Relaxed structures from a DFT study of Mg on Al's site at the Al core of the 90° Shockley partial in AlAs (F-43m)

They can include metastable forms and reference structures, such as a clean host or a free molecule. Learned potentials proposed many of the starting structures, and made any amorphous part.

The defect in the dipole's cell (Al287As288Mg, charge +1), relaxed in r2SCAN:
576
Lattice="19.6482 -19.728 0.0167 22.0094 19.728 -0.0284 0 0 16.0645" pbc="T T T"
As 10.991 -10.273 0.019
As 17.98 -10.269 0.006
Al 20.304 -9.451 0.004
As 20.339 -6.987 0.01
As 27.227 -6.996 0.007
Al 22.658 -6.16 0.006
Al 29.536 -6.211 0.027
Al 8.614 -6.15 0.015
As 8.528 -3.694 0.014
As 22.787 -3.696 0.006
As 29.602 -3.744 0.022
Al 18.202 -2.867 0.003
Al 25.11 -2.863 -0.003
Al 7.91 0.432 0.026
As 35.482 2.833 0.003
As 21.19 2.876 -0.002
As 14.421 3.037 0.011
Al 23.523 3.714 -0.005
Al 9.879 3.806 0.002
Al 16.707 3.775 0.017
As 30.653 6.113 0.037
As 16.764 6.213 0.018
As 23.635 6.172 0.001
Al 12.167 7.009 0.002
Al 19.062 7.013 0.008
Al 25.966 6.987 0.005
Al 32.992 6.967 0
As 12.158 9.442 0
As 19.074 9.463 0.01
As 26 9.45 0
Al 14.463 10.229 0.036
Al 21.374 10.29 -0.002
Al 28.327 10.272 0.01
As 28.3 12.738 -0.009
As 21.33 12.75 -0.009
Al 16.724 13.489 -0.001
Al 23.639 13.574 -0.015
Al 30.637 3.632 0.099
As 14.432 12.674 0.078
Al 31.919 -3.016 0.232
Al 13.979 0.646 0.287
As 32.476 -0.608 0.743
Al 11.686 0.631 1.481
As 34.78 -0.614 1.743
As 12.274 -3.602 1.89
As 28.843 -0.472 1.946
Al 24.359 0.429 1.937
Al 39.341 0.435 1.945
As 22.019 19.311 1.938
As 16.991 -16.841 2
Al 19.308 -16.015 1.998
As 19.182 -13.557 2.006
As 26.067 -13.515 1.987
Al 14.484 -12.762 2.014
Al 21.494 -12.739 2.002
As 14.478 -10.279 2.012
As 21.454 -10.278 2.009
As 28.336 -10.262 2.005
Al 30.651 -9.512 2.019
Al 9.83 -9.415 2.033
Al 16.814 -9.447 2.015
Al 23.759 -9.448 2.009
As 30.642 -7.08 2.021
As 16.852 -6.973 2.021
As 23.786 -6.99 2.013
As 9.845 -6.923 2.021
Al 19.192 -6.159 2.018
Al 26.094 -6.181 2.011
Al 12.195 -6.088 1.966
As 5.037 -3.673 2.017
As 19.321 -3.693 2.023
As 26.19 -3.718 2.007
Al 35.149 -3.045 2.016
Al 21.663 -2.859 2.009
Al 28.497 -2.93 2.02
Al 7.361 -2.802 2.046
Al 14.708 -2.822 1.999
As 22.002 -0.407 1.988
Al 4.651 0.422 2.023
Al 17.545 0.415 2.042
As 4.235 2.868 1.985
As 17.777 2.874 2.02
As 24.691 2.877 1.994
As 10.987 2.953 1.969
Al 34.204 3.585 2.015
Al 20.079 3.71 2.016
Al 27.059 3.68 2.003
Al 6.488 3.768 1.96
Al 13.251 3.822 1.999
As 27.141 6.148 2.009
As 34.154 6.08 1.998
As 20.184 6.168 2.015
As 13.306 6.251 2.021
Al 8.71 7.03 1.974
Al 15.615 7.003 2.026
Al 22.493 7.003 2.011
Al 29.487 6.957 2.049
As 15.618 9.443 2.038
As 29.515 9.442 2.019
As 22.525 9.464 2.008
Al 17.915 10.261 2.019
Al 24.842 10.29 2.007
As 17.872 12.714 2.017
As 24.813 12.755 1.997
Al 20.162 13.554 2
Al 27.134 13.59 2
As 20.044 16.013 1.982
Al 22.332 16.854 1.972
Al 32.933 -6.301 2.128
As 15.27 -0.422 2.078
As 7.033 -0.348 2.148
As 31.768 2.782 2.153
As 32.889 -3.866 2.268
Al 31.076 0.413 2.477
As 11.83 -0.408 3.735
Al 11.195 -2.779 3.944
As 38.126 -0.42 3.896
Al 27.691 0.417 3.901
Al 35.745 0.42 3.877
As 20.447 -16.851 4.01
Al 22.746 -16.023 4.012
As 15.684 -13.563 4.018
As 22.632 -13.567 4.014
Al 18.012 -12.738 4.014
Al 24.926 -12.736 4.012
As 10.996 -10.286 4.031
As 17.981 -10.274 4.019
As 24.884 -10.286 4.017
Al 20.304 -9.455 4.018
Al 27.183 -9.484 4.015
Al 13.32 -9.411 4.017
As 20.339 -6.991 4.022
As 27.181 -7.046 4.021
As 13.341 -6.921 4.005
Al 29.497 -6.334 4.028
Al 22.656 -6.162 4.02
Al 15.698 -6.126 4.033
Al 8.685 -6.023 4.027
As 29.488 -3.915 4.011
As 36.285 -3.768 4.045
As 15.801 -3.655 4.05
As 22.777 -3.7 4.018
As 8.716 -3.504 4.023
Al 3.792 -2.876 4.012
Al 18.184 -2.852 4.034
Al 25.097 -2.877 4.012
As 3.436 -0.425 3.973
As 25.385 -0.42 3.983
Al 1.12 0.423 3.97
Al 20.911 0.424 4.036
As 28.211 2.839 4.034
As 14.337 2.869 3.981
As 21.211 2.876 4.02
As 35.461 2.861 4.002
As 7.57 3.025 3.987
Al 16.634 3.696 4.018
Al 23.54 3.711 4.009
Al 37.807 3.703 3.976
Al 9.861 3.811 3.978
As 16.728 6.152 4.028
As 23.651 6.175 4.014
As 9.86 6.25 3.972
Al 12.158 7.032 4.02
Al 19.032 6.978 4.021
Al 25.981 7 4.014
Al 32.995 6.952 4.015
As 19.057 9.433 4.021
As 12.152 9.465 4.024
As 26.024 9.472 4.011
Al 21.358 10.271 4.016
Al 28.355 10.314 4.018
As 21.316 12.73 4.008
As 28.361 12.801 4.003
Al 16.723 13.503 4.033
Al 23.622 13.557 4.001
As 23.497 16.015 3.984
Al 18.882 16.854 3.979
As 18.567 -0.409 4.094
Al 14.113 0.399 4.068
Al 30.623 3.625 4.149
As 30.65 6.106 4.08
Al 14.467 10.216 4.052
As 14.449 12.651 4.094
Al 8.059 0.628 4.217
Al 31.699 -3.041 4.271
As 31.182 -0.622 4.805
Al 10.362 0.62 5.377
As 28.87 -0.618 5.781
As 34.812 -0.478 5.919
Al 39.298 0.422 5.921
As 10.989 2.945 5.945
As 21.996 19.313 5.944
As 16.965 -16.851 6.016
Al 19.288 -16.024 6.021
As 19.17 -13.564 6.026
As 26.063 -13.52 6.032
Al 14.519 -12.722 6.029
Al 21.484 -12.745 6.026
As 21.445 -10.284 6.029
As 28.336 -10.262 6.023
As 14.493 -10.249 6.025
Al 23.75 -9.458 6.026
Al 30.646 -9.492 6.048
Al 9.831 -9.419 6.035
Al 16.828 -9.439 6.029
As 16.864 -6.973 6.031
As 23.771 -7.003 6.03
As 9.844 -6.929 6.027
Al 19.201 -6.16 6.033
Al 26.08 -6.212 6.032
Al 12.186 -6.072 6.028
As 26.152 -3.76 6.028
As 5.003 -3.71 6.012
As 19.33 -3.699 6.036
As 12.245 -3.582 6.037
Al 28.461 -3.038 6.009
Al 21.67 -2.864 6.032
Al 35.127 -2.942 6.035
Al 7.313 -2.821 6
As 6.734 -0.423 5.982
As 22.014 -0.415 6.046
Al 4.464 0.41 6.018
Al 24.339 0.44 6.014
As 4.218 2.872 6.007
As 17.748 2.866 6.031
As 24.675 2.886 6.026
Al 13.272 3.74 5.988
Al 20.064 3.697 6.024
Al 27.03 3.703 6.021
Al 34.283 3.696 6.046
Al 6.484 3.76 6.019
As 13.295 6.188 6.009
As 20.175 6.157 6.027
As 27.132 6.165 6.029
As 34.202 6.159 6.022
Al 8.709 7.024 5.985
Al 15.598 6.98 6.035
Al 22.487 6.989 6.021
As 22.519 9.45 6.021
As 29.511 9.455 6.032
Al 17.91 10.241 6.03
Al 24.836 10.273 6.018
As 17.876 12.69 6.028
As 24.798 12.734 6.007
Al 20.158 13.553 6.013
Al 27.118 13.563 6.004
As 20.034 16.015 5.991
Al 22.322 16.855 5.987
As 30.64 -7.056 6.057
Al 32.942 -6.294 6.113
Al 14.655 -2.799 6.075
Al 17.375 0.422 6.092
Al 29.476 6.978 6.063
As 15.611 9.424 6.056
As 32.908 -3.854 6.198
As 14.991 -0.352 6.215
As 31.948 2.835 6.172
Al 32.597 0.457 6.485
As 10.187 -0.41 7.664
Al 10.823 -2.788 7.935
Al 27.935 0.421 7.918
Al 35.968 0.398 7.882
Al 9.861 3.791 7.928
As 20.446 -16.854 8.03
Al 22.749 -16.027 8.037
As 15.686 -13.557 8.039
As 22.639 -13.564 8.034
Al 18.013 -12.734 8.039
Al 24.928 -12.704 8.033
As 17.98 -10.269 8.04
As 24.9 -10.253 8.035
Al 20.304 -9.452 8.039
Al 27.208 -9.454 8.034
Al 13.322 -9.423 8.038
As 20.339 -6.987 8.044
As 27.228 -6.999 8.041
As 13.357 -6.941 8.026
Al 22.658 -6.161 8.041
Al 8.609 -6.15 8.03
Al 15.71 -6.147 8.043
As 36.278 -3.794 8.024
As 8.518 -3.698 8.01
As 15.832 -3.685 8.049
As 22.787 -3.696 8.041
Al 3.801 -2.876 8.026
Al 18.197 -2.87 8.05
Al 25.11 -2.863 8.031
As 3.412 -0.429 8.048
As 25.55 -0.417 7.96
As 38.273 -0.432 7.967
Al 1.088 0.414 8.014
Al 7.876 0.379 7.951
Al 20.869 0.423 8.038
As 35.481 2.832 8.038
As 7.628 2.864 7.984
As 21.187 2.873 8.039
As 28.243 2.86 8.006
As 14.403 3.014 8.024
Al 23.52 3.712 8.032
Al 37.808 3.708 8.012
Al 16.69 3.76 8.037
As 9.851 6.228 7.984
As 16.755 6.2 8.043
As 23.633 6.169 8.035
Al 12.158 6.998 8.009
Al 19.053 7.003 8.036
Al 25.964 6.983 8.038
Al 32.993 6.967 8.033
As 12.155 9.434 8.024
As 25.998 9.445 8.031
As 19.066 9.454 8.04
Al 21.366 10.28 8.029
Al 28.326 10.268 8.039
As 21.319 12.739 8.022
As 28.296 12.731 8.018
Al 16.721 13.486 8.03
Al 23.626 13.56 8.015
As 23.502 16.019 7.997
Al 18.886 16.831 8.006
As 10.991 -10.272 8.051
Al 29.536 -6.211 8.058
As 29.603 -3.744 8.053
As 18.534 -0.423 8.07
Al 30.638 3.632 8.131
As 30.654 6.113 8.069
Al 14.459 10.225 8.063
As 14.43 12.67 8.109
Al 31.92 -3.016 8.264
Al 13.957 0.621 8.293
As 32.479 -0.609 8.774
Al 11.592 0.692 9.32
As 34.781 -0.615 9.778
As 12.217 -3.536 9.93
As 10.98 2.999 9.932
As 16.989 -16.843 10.038
Al 19.305 -16.017 10.041
As 19.182 -13.559 10.043
As 26.076 -13.54 10.02
Al 14.483 -12.762 10.048
Al 21.494 -12.74 10.042
As 14.477 -10.278 10.046
As 21.455 -10.28 10.044
As 28.341 -10.277 10.038
Al 30.653 -9.515 10.045
Al 23.76 -9.45 10.046
As 23.788 -6.992 10.046
As 9.836 -6.919 10.044
Al 26.096 -6.184 10.045
Al 12.174 -6.045 10.001
As 4.998 -3.715 10.04
As 26.193 -3.721 10.039
Al 35.15 -3.047 10.049
Al 21.665 -2.862 10.046
Al 7.312 -2.849 10.016
Al 14.668 -2.832 10.04
As 28.847 -0.473 9.976
As 6.936 -0.441 9.995
As 22.006 -0.411 10.032
Al 4.616 0.404 10.023
Al 24.362 0.428 9.974
Al 39.334 0.433 9.995
As 4.263 2.862 10.015
As 24.691 2.876 10.029
Al 34.203 3.585 10.049
Al 6.539 3.736 10
Al 27.059 3.68 10.036
Al 13.246 3.843 9.992
As 27.14 6.147 10.042
As 34.153 6.081 10.032
As 20.171 6.159 10.046
As 13.304 6.266 10.037
Al 8.717 7.011 10.001
Al 15.616 7.005 10.049
Al 22.483 6.993 10.043
As 29.514 9.441 10.05
As 22.515 9.453 10.04
Al 17.914 10.26 10.049
Al 24.832 10.275 10.038
As 17.87 12.713 10.049
As 24.795 12.735 10.027
Al 20.16 13.551 10.033
Al 27.114 13.56 10.027
As 20.04 16.009 10.016
Al 22.329 16.85 10.008
As 22.008 19.306 10.007
Al 9.829 -9.412 10.061
Al 16.814 -9.449 10.05
As 30.642 -7.083 10.051
As 16.853 -6.977 10.059
Al 19.193 -6.163 10.054
As 19.323 -3.698 10.063
Al 28.5 -2.932 10.052
Al 17.471 0.414 10.106
As 17.748 2.868 10.053
Al 20.06 3.702 10.05
Al 29.487 6.956 10.08
As 15.617 9.445 10.067
Al 32.933 -6.303 10.158
As 15.155 -0.418 10.158
As 31.768 2.782 10.186
As 32.89 -3.867 10.3
Al 31.079 0.413 10.509
As 11.383 -0.305 11.784
As 38.123 -0.421 11.943
Al 27.697 0.417 11.932
Al 35.744 0.419 11.914
As 20.467 -16.854 12.044
Al 22.773 -16.034 12.041
As 15.683 -13.565 12.05
As 22.643 -13.575 12.047
Al 18.012 -12.741 12.049
Al 24.939 -12.746 12.04
As 24.889 -10.293 12.049
Al 27.189 -9.492 12.046
Al 13.314 -9.405 12.045
As 13.332 -6.91 12.027
As 29.489 -3.918 12.043
As 22.783 -3.704 12.05
As 8.647 -3.543 12.037
Al 3.801 -2.881 12.044
Al 25.101 -2.878 12.043
Al 11.079 -2.786 11.993
As 3.488 -0.426 12.032
As 25.394 -0.422 12.014
Al 1.157 0.42 12.021
Mg 8.238 0.486 11.962
As 14.287 2.904 12.01
As 35.46 2.86 12.036
As 7.65 2.974 12.012
Al 16.616 3.696 12.049
Al 23.533 3.708 12.04
Al 37.805 3.701 12.011
Al 9.881 3.815 11.959
As 9.887 6.249 12.012
As 23.645 6.17 12.045
Al 12.174 7.048 12.045
Al 25.975 6.994 12.047
Al 32.993 6.956 12.047
As 26.017 9.464 12.043
Al 21.356 10.269 12.048
As 21.316 12.73 12.041
As 28.344 12.784 12.033
Al 23.623 13.556 12.034
As 23.503 16.015 12.018
Al 18.885 16.854 12.014
As 10.991 -10.281 12.062
As 17.982 -10.278 12.052
Al 20.305 -9.458 12.051
As 27.184 -7.053 12.053
As 20.343 -6.996 12.054
Al 29.499 -6.337 12.06
Al 22.658 -6.164 12.052
Al 15.694 -6.128 12.066
Al 8.664 -6.05 12.052
As 36.287 -3.767 12.08
As 15.789 -3.657 12.081
Al 18.176 -2.858 12.067
As 18.541 -0.412 12.126
Al 20.896 0.422 12.067
Al 13.928 0.46 12.081
As 28.213 2.839 12.066
As 21.201 2.873 12.051
As 30.649 6.107 12.112
As 16.717 6.153 12.059
Al 19.026 6.975 12.052
As 19.054 9.431 12.053
As 12.157 9.477 12.055
Al 14.473 10.222 12.083
Al 28.348 10.301 12.051
As 14.451 12.655 12.126
Al 16.726 13.505 12.066
Al 30.623 3.626 12.181
Al 31.7 -3.042 12.303
As 31.183 -0.623 12.836
As 28.871 -0.619 13.813
As 16.973 -16.85 14.047
Al 19.298 -16.026 14.048
As 14.492 -10.252 14.048
As 5.016 -3.704 14.048
As 12.223 -3.578 14.048
Al 28.463 -3.039 14.04
As 34.806 -0.479 13.953
As 6.979 -0.406 14.041
Al 4.645 0.409 14.021
Al 24.344 0.44 14.04
Al 39.315 0.424 13.957
Al 11.009 0.658 13.974
As 4.271 2.865 14.029
As 11.002 3.045 14.023
Al 6.542 3.747 14.02
Al 8.72 7.018 14.022
As 24.803 12.739 14.041
Al 20.164 13.559 14.047
Al 27.124 13.566 14.038
As 20.045 16.021 14.025
Al 22.336 16.859 14.023
As 22.022 19.317 13.986
As 19.174 -13.566 14.057
As 26.08 -13.531 14.059
Al 14.517 -12.723 14.058
Al 21.49 -12.749 14.054
As 21.447 -10.287 14.06
As 28.344 -10.268 14.057
Al 23.752 -9.46 14.054
Al 30.65 -9.491 14.083
Al 9.828 -9.418 14.07
Al 16.828 -9.442 14.058
As 30.641 -7.056 14.09
As 16.867 -6.978 14.058
As 23.773 -7.005 14.061
As 9.833 -6.925 14.062
Al 32.944 -6.294 14.146
Al 19.203 -6.163 14.061
Al 26.082 -6.213 14.062
Al 12.177 -6.078 14.053
As 26.154 -3.761 14.06
As 19.334 -3.704 14.06
Al 21.673 -2.867 14.059
Al 35.126 -2.942 14.068
Al 7.331 -2.829 14.062
Al 14.635 -2.798 14.098
As 22.021 -0.418 14.063
Al 17.327 0.432 14.102
As 17.731 2.872 14.06
As 24.675 2.886 14.054
Al 20.056 3.697 14.053
Al 27.03 3.703 14.052
Al 34.28 3.696 14.079
Al 13.32 3.803 14.054
As 13.304 6.234 14.051
As 20.171 6.158 14.059
As 27.131 6.164 14.061
As 34.2 6.16 14.053
Al 15.615 6.997 14.074
Al 22.485 6.99 14.053
Al 29.475 6.977 14.097
As 15.617 9.438 14.091
As 22.519 9.452 14.054
As 29.509 9.455 14.066
Al 17.918 10.249 14.063
Al 24.837 10.276 14.051
As 17.882 12.698 14.062
As 32.908 -3.854 14.231
As 14.889 -0.33 14.202
As 31.947 2.836 14.204
Al 32.594 0.457 14.519
As 10.215 -0.469 15.934
Al 27.935 0.421 15.949
Al 35.966 0.4 15.911
Al 22.765 -16.03 16.047
As 13.363 -6.955 16.04
Al 10.862 -2.87 16.009
As 25.549 -0.416 15.989
As 38.27 -0.432 15.992
Al 1.159 0.42 16.033
Al 20.877 0.426 16.045
As 7.639 2.896 16.041
As 28.242 2.859 16.038
Al 37.81 3.709 16.04
As 9.86 6.238 16.034
As 23.525 16.035 16.033
Al 18.888 16.833 16.037
As 20.462 -16.854 16.053
As 15.686 -13.556 16.068
As 22.646 -13.567 16.059
Al 18.014 -12.734 16.067
Al 24.931 -12.702 16.051
As 24.901 -10.252 16.063
Al 13.325 -9.432 16.062
Al 27.208 -9.45 16.062
Al 15.712 -6.147 16.064
As 36.28 -3.792 16.056
As 15.837 -3.683 16.059
Al 3.83 -2.859 16.061
As 3.525 -0.403 16.053
As 18.545 -0.42 16.051
